DFT results

MoO2Cl(ads) on Mo(321) / rev-vdW-DF2 / shortest adsorbate-surface Mo-Mo bond length: 2.49 Å / nearest-neighbour Cl_ads–Mo_surf distance: 2.55 Å / nearest-neighbour O_ads–Mo_surf distance: 1.99 Å / Mo–Cl bond distance in the adsorbate: 2.48 Å / r_max(Mo–O), adsorbate-internal bonds: 2.07 Å